DFT results

## 3R-CaGe2 (R-3m)
DFT-PBEsol results
formation energy: -0.51 eV per atom

## vanadium dioxide (VO₂) (Cmcm, orthorhombic)
DFT-PBEsol results
formation energy: -2.37 eV per atom
measured: V2O4 (lenoblite): formation enthalpy = -1435 kJ/mol (298 K)

## barium magnesium copper arsenide (BaMgCuAs₂) (I-4m2, tetragonal)
WC results
remark: doubtful: it includes the strain energy of another functional's geometry
formation energy: -0.72 eV per atom

## intermetallic Au₂CuSn₃ (C2/m, monoclinic)
PET-OMAD-S (machine-learned potential) results
formation energy: -0.16 eV per atom

## BaSrCu3O5 (Amm2)
r2SCAN-L results
remark: doubtful: it includes the strain energy of another functional's geometry
formation energy: -1.61 eV per atom

## La₆As₂SbBi₃ (C2/m, monoclinic)
DFT-HSE06 results
remark: doubtful: it includes the strain energy of another functional's geometry
formation energy: -1.50 eV per atom

## copper(II) orthovanadate (Cu₃V₂O₈) (P2₁/c, monoclinic)
r2SCAN+rVV10 results
remark: not the ground state; doubtful: it includes the strain energy of another functional's geometry
formation energy: -1.74 eV per atom

## Sc₄Y₄As₄Bi₃Sb (R3m, rhombohedral)
PET-OMat-S (machine-learned potential) results
formation energy: -1.12 eV per atom

## intermetallic MnFe₄Co₂ (R3m, rhombohedral)
r2SCAN+rVV10 results
remark: doubtful: it includes the strain energy of another functional's geometry
formation energy: 0.09 eV per atom

## intermetallic Ti₃Mo₂Pt (P4/mmm, tetragonal)
r2SCAN+SOC results
remark: doubtful: it includes the strain energy of another functional's geometry
formation energy: -0.44 eV per atom

## Y6MnAs2 (P-62m)
DFT-PBEsol results
formation energy: -0.64 eV per atom

## HfSbS₄ (C2/m, monoclinic), ultrathin sheet, 1-layer slab
DFT (LDA) results
remark: doubtful: it includes the strain energy of another functional's geometry
formation energy: -0.91 eV per atom

## Ta3Si2 (P4/mbm)
DFT-HSE06 results
remark: doubtful: it includes the strain energy of another functional's geometry
formation energy: -0.67 eV per atom

## calcium yttrium hafnium arsenide (Ca₃YHf₂As₆) (C2/m, monoclinic)
MS0 results
remark: doubtful: it includes the strain energy of another functional's geometry
formation energy: -1.22 eV per atom

## Ce2CuPtIn (Pmc21)
DFT-r2SCAN results
formation energy: -0.69 eV per atom

## intermetallic Ta₁₀IrPd (P-1, triclinic)
DFT-r2SCAN results
formation energy: -0.22 eV per atom

## BiIr₂SbSe₂ (P2₁, monoclinic)
rSCAN results
remark: doubtful: it includes the strain energy of another functional's geometry
formation energy: -0.43 eV per atom

## intermetallic Nb₂WMo (Fm-3m, cubic)
DFT-r2SCAN results
formation energy: -0.09 eV per atom

## Cs2PdTe2 (Immm)
SevenNet-0 (machine-learned potential) results
formation energy: -0.85 eV per atom

## TaWCr2 (P4/mmm)
r2SCAN+rVV10 results
formation energy: 0.09 eV per atom

## Y₄GeBiTe₂ (P2/m, monoclinic)
PET-MAD-S 1.6 (machine-learned potential) results
formation energy: -1.42 eV per atom

## Zr5NbB5 (C2/m)
MACE-MPA-0 (machine-learned potential) results
formation energy: -0.43 eV per atom

## barium tin zinc antimonide (BaSnZnSb₂) (Cmc2₁, orthorhombic)
OFR2 results
remark: doubtful: it includes the strain energy of another functional's geometry
formation energy: -0.49 eV per atom

## lanthanum scandium platinum oxide (LaScPt₂O₈) (P-1, triclinic)
SevenNet-l3i5 (machine-learned potential) results
remark: doubtful: it relaxed to a cell whose proportions differ from the given one's by over 8%
formation energy: -1.46 eV per atom

## CdHg4SeSTe3 (Pm)
DFT-PBEsol results
formation energy: -0.18 eV per atom

## intermetallic WPt₅Cu₄ (P4/mmm, tetragonal)
vdW-DF results
remark: doubtful: it includes the strain energy of another functional's geometry
formation energy: -0.12 eV per atom

## potassium lanthanum tin oxide (KLaSn₂O₆) (I-42m, tetragonal)
MACE-MPA-0 (machine-learned potential) results
formation energy: -2.24 eV per atom

## WCaBaO₃F₄ (Cc, monoclinic)
DFT (LDA) results
remark: doubtful: it includes the strain energy of another functional's geometry
formation energy: -3.66 eV per atom

## SnC₆Si (I-4, tetragonal)
DFT-PBEsol results
formation energy: 0.72 eV per atom

## InGa3BP5 (R3m)
PET-MAD-S 1.6+D3(BJ) (machine-learned potential) results
formation energy: -0.29 eV per atom

## ullmannite-type IrSbSe
DFT-HSE06 results
formation energy: -0.68 eV per atom

## SnNbS₂Se₂ (C2/m, monoclinic), ultrathin sheet, 1-layer slab
SevenNet-l3i5 (machine-learned potential) results
remark: doubtful: it includes the strain energy of another functional's geometry
formation energy: -0.61 eV per atom